Computed values

compound	symmetry	functional	calculated VBM–CBM gap [eV]
BaAg2IrBr8	P-1	r2SCAN+rVV10	0.00
Ba2YBiO6	R-3	DFT (r2SCAN)	2.75